Simulation summary

Within WC, V(Si)^0 (site 5 of 14) in monoclinic tin silicide SnSi7 (Pm, #6) (32-atom cell, Sn-rich) (remark: doubtful: it includes the strain energy of another functional's geometry) is found to have an E_form of 2.21 eV.
Within DFT (PBE), rhombohedral gallium aluminum oxide GaAlO3 (R-3, #148) is found to have a volume per atom of 9.4 A^3/atom.
Within r2SCAN meta-GGA, TlSe-type thallium indium ditelluride is found to have an E_f of -0.49 eV/atom.
monoclinic lutetium tantalum niobium oxide Lu2TaNbO8 (P2, #3) was studied in WC (remark: doubtful: it includes the strain energy of another functional's geometry), where its E_f equals -3.25 eV/atom.
The (11-20) surface of InVC2 (R3m) (10.2 Å film) was studied in HSEsol, where its calculated direct band gap equals 1.111 eV.
Within PBE+D3(BJ), tetragonal GeS4Sn (I41/a, #88) is found to have a volume per atom of 23.7 A^3/atom.
HfGeSi2O8 (C222) was studied in DFT (PBEsol), where its volumetric mass density equals 5.789 g/cc, its average nearest-neighbor distance equals 1.819 Å, its lattice constant a equals 5.171 Å, its unit-cell edge length b equals 9.320 Å, its unit-cell edge length c equals 5.182 Å and its mean Hf–neighbor distance (6 nearest neighbors) equals 2.017 Å.
Within PET-OMAD-S (machine-learned potential), Nb(Ta) in tetragonal titanium tantalum carbide TiTaC2 (P4/mmm, #123) (1 in 8) is found to have a substitutional energy of 0.26 eV.
Within RPBE, Pb(In) in orthorhombic InSe (indium monoselenide) (Pnnm, #58) (1 in 16) (remark: doubtful) is found to have a calculated HOMO-LUMO gap of 0.000 eV.
The (110) surface of Y2Sc3N5 (I4/mmm) (7.0 Å film) was studied in DFT (PBEsol), where its average nearest-neighbor distance equals 2.222 Å, its slab thickness between the outermost nuclei equals 4.799 Å and its closest atom–atom distance equals 2.140 Å.
Within DFT (PBE), monoclinic indium gallium aluminum arsenide InGa2Al2As5(010) surface (Cm, #8) (4.1 Å film) is found to have an electron affinity χ of 3.62 eV.
Within HSE06@PBE, beta-silicon nitride(0001) surface (P63/m, #176) (4.4 Å film) is found to have a calculated energy gap of 2.66 eV. As measured, bulk Si3N4 (amorphous) has a band gap of 5.0 eV (298 K).